| compound | space group | method | absorption of a small sphere in water (400 to 700 nm) [μm²/μm³] | absorption of a small sphere in water (700 to 1350 nm) [μm²/μm³] |
|---|---|---|---|---|
| Cr2AlC | R-3m | r2SCAN | 14 | 4.1 |
| Nb7Rh | R-3m | r2SCAN | 12 | 3.1 |
| Pt8YCa3 | R3m | r2SCAN | 17 | 5.4 |
| PdNiSrAs2 | P4/nmm | r2SCAN | 29 | 7.5 |
| TlYb | Pm-3m | r2SCAN | 17 | 5.4 |
| Cu2Au7Al2 | C2/m | r2SCAN | 25 | 2.8 |
| PtPdLa | Imma | r2SCAN | 13 | 4.7 |
| ZnAu3La2Si4 | P-4m2 | r2SCAN | 13 | 6.1 |
| ZnAuAgCu | I-4m2 | r2SCAN | 34 | 0.57 |
| Sr3Pd2P4 | C2/m | r2SCAN | 13 | 6.9 |
| InZnDy | P6_3/mmc | r2SCAN | 17 | 6.5 |
| Sn2Ti6C | Fm-3m | r2SCAN | 14 | 5.7 |